Computed values

r²SCAN predicts that Sc2YGaN4 [C2/m] (with the lattice vectors of Sc2InGaN4) has a static k value of 82.